DFT results

TiCu₂RaS₄ [#152] by hybrid DFT (HSE06) -> computed least direct gap 2.25 eV, computed band gap with spin-orbit coupling 2.20 eV
Ra₂P₂S₆ [#12], no spin by r²SCAN+rVV10 -> formation energy -1.35 eV/atom
Pt₂Ir₅Mo [#166] by DFT (r2SCAN) -> magnetic moment 0.00 μB/atom
K₂F [#194], (10-11) surface plane by DFT (r2SCAN) -> work function 2.25 eV
Mo₇Ta₁₆PtO₄₈ [#8] by r²SCAN+U -> formation energy -2.68 eV/atom
Cu₃RhH [#12] by DFT (r2SCAN) -> magnetic moment 0.00 μB/atom
ZnYCaSbO₆ [#7] by r²SCAN+rVV10 -> computed band gap 3.57 eV
Os2IrP6 [Pnnm], interstitial H by DFT (r2SCAN) -> binding energy of one added H atom -0.54 eV, volume that one added H atom takes up 7.6 Å³, change of the cell's net moment with one H atom added 0.00 μB
SrKSiTe₃ [#12] by HSE06's gap, shifted by Allen-Heine-Cardona theory (PBEsol) and a learned potential's expansion (of a structure that only it relaxed) -> computed band gap at 300 K 2.53 eV
Nb₂Se [#12] by DFT (r2SCAN) -> bulk modulus 126 GPa
SnZn₁₆Cd₈Mg₇Te₃₂ [#111] by HSEsol -> computed band gap with spin-orbit coupling 1.03 eV, density 5.30 g/cm³, energy above competing phases 34 meV/atom
Ca4HfP2Se3 [R-3m] by r²SCAN+rVV10 -> computed least direct gap 1.22 eV